When one Ne atom in ZrO2 glass (bottleneck geometry for a single cell: centre to nearest atom of the empty glass 1.53 Å, ring composition 4 Zr and 4 O, shortest guest–glass separation Ne···O 2.11 Å) is calculated with PBE0-D3(BJ) on r²SCAN+rVV10 geometries (remark: not checked against measurements; a learned potential made the glass), the gas permeation barrier, taken as the maximum insertion energy along the easiest path through the glass with respect to the free gas is 3.08 eV and the activation energy for diffusion, from the most stable site to the top of the easiest path through the glass is 2.28 eV.

We ran r²SCAN+rVV10 on MoCl5 adsorbed on a full inhibitor layer of 1,2,4-triazole (bound by triazole → C2H2N3* + ½ H2; 5.6 per nm²), less one molecule per cell, on clean TiN(100) (surface cell area 1.78 nm²) and found that its shortest Mo–N distance between the molecule and an inhibitor (Mo in the molecule, N in the inhibitor) is 2.25 Å, its Mo height of the precursor above the pristine layer's top heavy atom is 1.9 Å and its Bader net charge of the adsorbate is -0.19 e.